First-principles data

[DFT (LDA)] ordered Ga₀.₅Al₀.₅N (Cm), +1% uniaxial deformation along [010]: harmonic mean of the directional hole effective masses = 0.595 m_0